Computed values

GGA-PBEsol gives the (110) surface of Mo2GeSi3 (P4mm) (4.6 Å film) a theoretical band gap of 0.00 eV.